At the an optimally tuned hybrid (PBE-based, with a spin-orbit correction) level, monoclinic lanthanum tantalate shows a theoretical difference between the minimum direct gap and the fundamental gap with the optimally tuned hybrid functional of 0.10 eV.
According to an optimally tuned hybrid (PBE-based, with a spin-orbit correction), Au1 Nb1 Rb2 S4 [P21/m, no. 11] has a theoretical difference between the minimum direct gap and the fundamental gap with the optimally tuned hybrid functional of 0.09 eV.